At the r2SCAN, against HSE06's band edges level, a N interstitial defect in Sr3Ga4O9 (space group P-1) shows a donor ionisation energy (EC − ED) of 2.42 eV, an acceptor level above the VBM of 3.15 eV and a distance of the deepest charge transition level from the closer band edge of 2.21 eV.

At the a hydrogen-like model (on r2SCAN's band mass) level, interstitial Li in Cu2CdSnSeS3 (space group Cm) (remark: a hydrogen-like estimate) shows a donor ionisation energy (EC − ED) of 0.01 eV and a distance of the deepest charge transition level from the closer band edge of 0.01 eV.

At the a hydrogen-like model (on r2SCAN+rVV10's band mass) level, a Br interstitial defect in sulphotsumoite (Bi3Te2S) (remark: a hydrogen-like estimate) shows a donor ionisation energy (EC − ED) of 0.00 eV and a distance of the deepest charge transition level from the closer band edge of 0.00 eV.

According to r2SCAN, against HSE06's band edges, a Ge dopant on a S site in ZnAlPS (space group R3m) has a donor ionisation energy (EC − ED) of 2.18 eV.

According to r2SCAN, against HSE06's band edges, V on In's site in zinc-blende InP (space group F-43m) has a donor ionisation energy (EC − ED) of 1.27 eV and a distance of the deepest charge transition level from the closer band edge of 0.08 eV.

At the r2SCAN, against HSE06's band edges level, a Co dopant on a Cu site in Cu2ZnSiSe2S2 (space group C2) shows a donor ionisation energy (EC − ED) of 1.17 eV, a distance of the deepest charge transition level from the closer band edge of 0.89 eV, a defect emission peak energy of 0.95 eV and a defect capture barrier Eb (classical) of 1.05 eV.

At the r2SCAN, against HSE06's band edges level, an As interstitial defect in monoclinic hafnia (space group P2_1/c) shows a donor ionisation energy (EC − ED) of 1.49 eV, an acceptor level above the VBM of 4.19 eV and a distance of the deepest charge transition level from the closer band edge of 2.43 eV.

At the r2SCAN, against HSE06's band edges level, an Ag interstitial defect in dibismuth trimolybdenum dodecaoxide (space group P2_1/c) shows a donor ionisation energy (EC − ED) of 0.44 eV, an acceptor level above the VBM of 3.25 eV and a distance of the deepest charge transition level from the closer band edge of 0.62 eV.

At the r2SCAN, against HSE06's band edges level, a Cl interstitial defect in La3InO6 (space group Cmc2_1) shows a donor ionisation energy (EC − ED) of 2.79 eV, a distance of the deepest charge transition level from the closer band edge of 1.53 eV and an acceptor level above the VBM of 1.53 eV.

At the r2SCAN, against HSE06's band edges level, a Si dopant on a Se site in ordered ZnSe0.875S0.125 (space group F-43m) shows a donor ionisation energy (EC − ED) of 1.80 eV, an acceptor level above the VBM of 1.26 eV and a distance of the deepest charge transition level from the closer band edge of 1.21 eV.

At the r2SCAN, against HSE06's band edges level, Ag on Al's site in InAl3P4 (space group P-43m) shows a donor ionisation energy (EC − ED) of 2.07 eV and a distance of the deepest charge transition level from the closer band edge of 1.03 eV.

At the a hydrogen-like model (on r2SCAN's band mass) level, a Na interstitial defect in diamond-cubic germanium (remark: a hydrogen-like estimate) shows a donor ionisation energy (EC − ED) of 0.01 eV and a distance of the deepest charge transition level from the closer band edge of 0.01 eV.